SnNi2Ho2 (space group #127) | DFT-r2SCAN | rms Fermi velocity 4.78 10⁵ m/s
SnCdNa2S4 (space group #82) | DFT-HSE06 | aa component of the lattice thermal conductivity tensor at 300 K (phonon Boltzmann equation, DFT-HSE06) 2.37 W/m-K | lattice thermal conductivity along the b axis at 300 K from the Boltzmann transport equation with HSE06 2.37 W/m-K | lattice thermal conductivity along the c axis at 300 K (BTE, HSE06) 2.52 W/m-K | phonon mean free path at 50% cumulative lattice thermal conductivity at 300 K (BTE, HSE06) 35.8 nm | HSE06-BTE average κ_lat at 300 K with no isotope scattering 2.43 W/m-K | relative weight of the four-phonon channel in the scattering of phonons that carry heat, from HSE06-based Boltzmann transport at 300 K 15.5 %
In2MgO4 (space group #227), temperature: 300, grain: 50 | Boltzmann equation in PET-MAD, on a structure that the potential relaxed and DFT didn't | κ_C/(κ_P + κ_C) at 300 K (phonon BTE, ML potential) 2.36 % | MLIP-BTE ratio of four-phonon to total scattering for heat-conducting modes at T = 300 K 4.0 % | phonon mean free path at which the normalized cumulative κ_L reaches 0.5 (BTE with an MLFF, T = 300 K) 186.6 nm | BTE-calculated a-axis lattice thermal conductivity κ_L at T = 300 K using a machine learning potential (MLP) 24.49 W/m-K | phononic thermal conductivity κ_ph parallel to the crystallographic b axis at 300 K from the BTE with a machine learning potential (MLP) 24.49 W/m-K | lattice thermal conductivity along the c axis at 300 K (BTE, MLIP) 24.49 W/m-K
Ti2CaSrGe2O10 (space group #4) | DFT-HSE06 | computed E_g (direct) 4.65 eV | computed band gap in the presence of spin-orbit coupling 4.52 eV